First-principles data

Compound  Space group  Case  Theory  Remark  Result
restructured a-Al2O3 with OH groups after adsorption of 1.8 HF molecules per nm²  -  removal of one surface atom as H2O(g), 1.11 nm^2 surface supercell  RPBE//r2SCAN+rVV10  not checked against measurements; a rebuilt layer, which a real surface needn't reach; an upper bound; one patch of a glass that a learned potential made  removal energy (at the easiest site found, with any ligands taken from the surface) 0.27 eV
H–N bond scission of NH* to H* + N* over Mo(110)  -  -  rev-vdW-DF2  -  N-H distance in the transition state (breaking bond) 1.30 Å; magnitude of the transition state's imaginary frequency (rigid slab) 1258 cm-1; net Bader charge on the adsorbate in the transition state -1.14 e; zero-point correction to the forward barrier -0.19 eV
F-terminated α-quartz SiO2(0001) (9.7 F/nm²)  -  etch step (*O)SiF3 + HF(g) + HF(g) → *OH + HF(g) + SiF4(g) (HF breaking the last Si-O back bond, with a second HF as the proton's relay; once the site has reacted with 1 HF), supercell cross-section 1.44 nm²  r2SCAN+rVV10  this method missed its lab check on barriers; a higher saddle may lie on the way; the saddle covers only a later part of the step  transition-state energy (relative to the separated reactants) 0.60 eV
monoclinic hafnium oxide  P2_1/c  Si at the Hf position complexed with an O vacancy, charge -1, spin 1/2, on the O site with 3 Hf at a mean 2.08 Å, about C1 symmetry, nucleus: Hf with 7 O at 2.03 to 2.25 Å, 3.41 Å from the atom with the most spin  DD-PBE0 on HSE06 geometries  the isotropic part lacks core polarization  isotropic ¹⁷⁷Hf hyperfine coupling a 17.7 MHz; axial ¹⁷⁷Hf hyperfine coupling b (A∥ = a + 2b) 0.86 MHz
amorphous InGaZnO4 of low density (4.75 g/cm³)  -  O atom (bonded to 1 In and 2 Zn at 1.91 to 2.08 Å), defect-free, quenched sample 8  r2SCAN with semicore states  such values missed their lab check; a learned potential made the glass  quadrupole coupling C_Q of ¹⁷O 6.04 MHz
hydroxylated monoclinic ZrO2 (-111) facet with 4.5 μ-OH groups per nm²  -  surface O atom (bonded to 3 Zr, and to Si of the adsorbate; 0.7 Å below the adsorbate-free surface's top heavy atom) beside reacted SiH2I2 (split into SiH2 (on O and Zr), I (on Zr) and I (with no bond to the surface)), at a coverage of 0.75/nm²  r2SCAN on r2SCAN+rVV10 geometries  other products may be lower  Bader charge of O (ground state) -1.53 e; Bader charge of O (with the core hole, counting its charge) -0.91 e
niobium indium carbide MAX phase  -  r2SCAN-optimized geometry  LAK + Boltzmann transport with a constant mean free path  the same calculation in r2SCAN missed its lab check  ordinary weak-field Hall coefficient at 295 K (negative if electron-like) (field along a) -1.02 ×10⁻¹⁰ m³/C; ordinary weak-field Hall coefficient at 295 K (negative if electron-like) (field along c) 0.742 ×10⁻¹⁰ m³/C; ordinary weak-field Hall coefficient at 295 K (negative if electron-like) (averaged over directions) -0.431 ×10⁻¹⁰ m³/C
(0001) face of beta-Si3N4 bearing 6.0 fluorine atoms and 6.0 NH per square nanometer  -  ligand transfer F* + SiCl4 → Cl* + SiFCl3, which hands Cl to a top Si atom (originally bonded to 3 N and 1 F), 1.50 nm^2 surface supercell  ωB97M-V//r2SCAN+rVV10 with a CCSD(T) cluster correction  r2SCAN+rVV10 missed its lab check on barriers  activation barrier (from the adsorbed state) 2.55 eV; transition-state energy (relative to the separated reactants) 2.15 eV; reverse barrier (from the adsorbed products) 2.50 eV; overall barrier (largest rise from any state to a later one, desorption included) 2.55 eV
hydrogen-covered silicon (001) 2×1 surface  -  reaction Si2H6(g) + H* → Si2H5* + H2(g) (exchange with a surface group; the molecule's Si atom gives one of its own H atoms to the leaving group, and takes the surface's) at a surface Si atom, periodic surface cell, 2.36 nm²  RPBE//r2SCAN+rVV10  not checked against measurements  activation barrier (from the adsorbed state) 1.91 eV; transition-state energy (relative to the separated reactants) 2.30 eV; reverse barrier (from the adsorbed products) 2.05 eV; overall barrier (largest rise from any state to a later one, desorption included) 2.30 eV
gas-phase dissociation Ta(tBu)F4⁻ → Ta(tBu)F3 + F⁻  -  -  ωB97M-V//ωB97X-D3(BJ)  not checked against measurements  dissociation energy at 0 K 3.77 eV
β-Ga2O3  C2/m  Fe on Ga's site, on the Ga site with 6 O neighbours at a mean 2.00 Å, net spin 5 μB at charge 0 and 4 μB at charge -1  DD-r2SCAN  this level is far from its measurements; such values missed their lab check  relaxation energy (charge 0, from the geometry of charge -1) 1.04 eV; Huang Rhys factor (charge 0, from the geometry of charge -1) 17; effective phonon energy (charge 0, along the 0/-1 configuration coordinate) 57 meV; relaxation energy (charge -1, from the geometry of charge 0) 1.00 eV; Huang Rhys factor (charge -1, from the geometry of charge 0) 17; effective phonon energy (charge -1, along the 0/-1 configuration coordinate) 52 meV
H-transfer step from adsorbed CH2CC(O)CHCCC to the Ir(211) surface, CH2CC(O)CHCCC* → CHCC(O)CHCCC* + H*  -  -  r2SCAN+rVV10//rev-vdW-DF2  not checked against measurements  reaction energy (each species adsorbed separately) -0.27 eV
Be-alloyed rock-salt MgO containing 2 Be in place of Mg per 16 formula units  -  one quasi-random cell, (001) film clamped to the lattice of TiN, space group P1, pseudocubic axes a ≤ b  LDA  not checked against measurements  lattice constant a 4.171 Å; lattice constant b 4.179 Å; lattice constant c 4.114 Å; volume per formula unit 17.93 Å³; largest deviation of a cell angle from 90° 0.6 degrees
gas-phase reaction SiF4(C2H4) → SiF4 + C2H4  -  -  ωB97M(2)//PBE0-D3(BJ)  not checked against measurements; a ligand is only loosely held  bond dissociation enthalpy at 298 K 4.1 kJ/mol
4H-silicon carbide  P6_3mc  F at the C position complexed with O in an interstitial position, 4H polytype, charge +1, Cs symmetry, atom: the defect's O, with 2 Si as neighbours  r2SCAN  -  on-site force constant (stiffest axis, with all other atoms held) 50.0 eV/Å²; on-site force constant (middle axis, with all other atoms held) 19.1 eV/Å²; on-site force constant (softest axis, with all other atoms held) 6.04 eV/Å²
zinc-blende InP  F-43m  Au on In's site, neutral, 2 unpaired electrons, 1e20 defects/cm³  PBEsol (partly with r2SCAN force constants) + T-matrix and Boltzmann transport  the same calculation in r2SCAN missed its lab check; leaves out scattering by the defect's spin or reorientation; from a small supercell, whose images affect the defect strongly; sensitive to a small gap between the defect's levels  reduction of the lattice thermal conductivity at 300 K 73 %; added thermal resistivity at 300 K 54 m K/kW
SbF2 + H⁻ channel of DEA to gaseous SbHF2  -  -  r2SCAN-D4//ωB97X-D3(BJ)  not checked against measurements  thermochemical threshold energy at 0 K 1.95 eV
the gas-phase dissociative ionization e⁻ + SiMe2(NEtMe) → SiMe2 + NEtMe⁺ (rearranged) + 2 e⁻  -  -  ωB97M-V//ωB97X-D3(BJ)  not checked against measurements  thermochemical threshold energy at 0 K 7.93 eV
gaseous ZnEt(OMe)  -  name: ethyl(methoxo)zinc  ωB97M-V without VV10//ωB97X-D3(BJ)  -  dipole moment 1.68 D
Rh2As  Fm-3m  -  r2SCAN + spin-orbit coupling  not checked against measurements  Fermi surface area summed over both spins 29.4 Å⁻²; mean Fermi velocity 8.32 ×10⁵ m/s; density of states at the Fermi level 0.343 states/(eV atom)
Li3Pb  Fm-3m  r2SCAN-optimized geometry  r2SCAN  -  mean Fermi velocity 8.95 ×10⁵ m/s
diamond(111), with one H on each top C atom  -  reaction C-H* + Hf(NMe2)4 → C-Hf(NMe2)3* + HNMe2 (ligand exchange on a hydrogen-ended surface), 0.88 nm² cell  r2SCAN+rVV10  not checked against measurements  reaction energy (from the separated reactants to the separated products) 1.23 eV; reaction energy (from the separated reactants to the separated products, at the best site found) 1.16 eV
clean W(110)  -  reaction Hf(NEtMe)4 → C12H31HfN4* + H* (by C-H scission; Hf(NEtMe)4 = tetrakis(ethylmethylamido)hafnium) at a full inhibitor layer of butanethiol (bound by BuSH → C4H9* + S* + ½ H2; 2.7 per nm²), simulation cell cross-section 1.48 nm²  r2SCAN+rVV10  not checked against measurements; the inhibitors move aside, over an unknown barrier  transition-state energy (relative to the separated reactants) 0.08 eV; activation barrier (from the adsorbed state) 1.18 eV; shift of the transition-state energy by the inhibitor (inhibited less uninhibited surface, each at its best site) 3.49 eV
gas-phase reaction Rh(thd)(cod) + H2 → RhH(cod) + Hthd  -  cod: 1,5-cyclooctadiene, thd: 2,2,6,6-tetramethyl-3,5-heptanedionato  PBE0-D3(BJ)  -  magnitude of the transition state's imaginary frequency 508 cm-1; H-H distance in the transition state (breaking bond) 0.929 Å; Rh-O distance in the transition state (breaking bond) 2.976 Å; O-H distance in the transition state (forming bond) 1.398 Å; Rh-H distance in the transition state (forming bond) 1.708 Å